Task: estimate the r²SCAN+rVV10 with HSE06 band edges result for B6As(01-12) [R-3m] grown on LiO(0001) [P63/mmc].
Answer: valence band step from the substrate to the film 0.00943 eV and conduction band step from the substrate to the film -0.961 eV